Computed values

cubic AlP(110) covered by InSe(0001) [P6₃/mmc], fit 2 by r2SCAN+rVV10 → work per unit area to separate the interface into two free surfaces 0.196 J/m², minimum interfacial distance 3.51 Å, interfacial dipole -0.0337 eV
orthorhombic GeSe(100) with an orthorhombic V₂C(010) overlayer by r2SCAN+rVV10 with HSE06 band edges (remark: this method failed a lab check: a barrier's change between two metals on one substrate) → Schottky barrier to the conduction band 0.396 eV, Schottky barrier to the valence band 0.936 eV
ML WSe₂ supported on HfSiS by r2SCAN+rVV10 with HSE06 band edges (remark: this method failed a lab check: a barrier's change between two contacts, against spectra) → Schottky barrier to the conduction band 1.24 eV, Schottky barrier to the valence band 0.509 eV
tetragonal ZrO₂(100) with a TiO₂(110) [P4₂/mnm] overlayer by r2SCAN+rVV10 with HSE06 band edges → valence band offset ΔEv (positive if lower in ZrO₂) 0.637 eV, conduction band offset ΔEc (positive if lower in ZrO₂) -1.68 eV
InSe(0001) [P6₃/mmc] covered by hexagonal WN(101̄0) by r2SCAN+rVV10 (remark: this method failed a lab check: work of separation) → work per unit area to separate the interface into two free surfaces 0.336 J/m²
orthorhombic CaH₂(011) covered by monoclinic Ca₃WO₆(101̄) by r2SCAN+rVV10 → work per unit area to separate the interface into two free surfaces 1.89 J/m², minimum interfacial distance 2.20 Å, interfacial dipole -0.465 eV
Cmc21 Bi2SiO5(100) on Fd-3m Si(100) by r2SCAN+rVV10 with HSE06 band edges → valence band offset ΔEv (positive if lower in Si) -1.65 eV, conduction band offset ΔEc (positive if lower in Si) 0.972 eV
cubic ThO₂(111) with a hexagonal MoSe₂(0001) overlayer by r2SCAN+rVV10 with HSE06 band edges → valence band offset ΔEv (positive if lower in ThO₂) 1.51 eV, conduction band offset ΔEc (positive if lower in ThO₂) -3.12 eV
rhombohedral CuAlO₂(011̄2) with a tetragonal In(101) overlayer by r2SCAN+rVV10 with HSE06 band edges (remark: this method failed a lab check: a barrier's change between two metals on one substrate) → Schottky barrier to the conduction band 1.21 eV, Schottky barrier to the valence band 2.29 eV
monoclinic Pb₂O₃(100) with a cubic Al(110) overlayer by r2SCAN+rVV10 with HSE06 band edges (remark: this method failed a lab check: a barrier's change between two metals on one substrate) → Schottky barrier to the conduction band 0.150 eV, Schottky barrier to the valence band 1.84 eV
rhombohedral RbSmO₂(101̄1) covered by tetragonal MgGeAs₂(110) by r2SCAN+rVV10 → work per unit area to separate the interface into two free surfaces 1.07 J/m², minimum interfacial distance 1.92 Å, interfacial dipole 3.93 eV
cubic BaSnO₃(100) covered by tetragonal BiOI(001), fit 3 by r2SCAN+rVV10 → work per unit area to separate the interface into two free surfaces 0.321 J/m², minimum interfacial distance 3.33 Å, interfacial dipole -0.279 eV
hexagonal MoS₂(0001) covered by tetragonal SrHBr(001) by r2SCAN+rVV10 → work per unit area to separate the interface into two free surfaces 0.217 J/m², minimum interfacial distance 3.41 Å, interfacial dipole 0.0311 eV
Fm-3m Au(111) on R-3m KPrTe2(10-14), fit 3 by r2SCAN+rVV10 with HSE06 band edges (remark: this method failed a lab check: a barrier's change between two metals on one substrate; 4f levels left out) → Schottky barrier to the conduction band 0.854 eV, Schottky barrier to the valence band 0.747 eV
Pt(111)–orthorhombic perovskite-type NaTaO₃(001) interface by r2SCAN+rVV10 (remark: this method failed a lab check: a work of adhesion's change between two substrates) → reversible work per unit area to separate the interface into two free surfaces 0.930 J/m², effective work of adhesion min(W_sep, 2γ_metal) 0.931 J/m², wetting angle θ 124 deg
Pm-3m LaPd3(111) on Fm-3m Au(111), fit 2 by r2SCAN+rVV10 → work per unit area to separate the interface into two free surfaces 2.57 J/m², minimum interfacial distance 2.67 Å, Φ(LaPd₃) − Φ(Au) -1.53 eV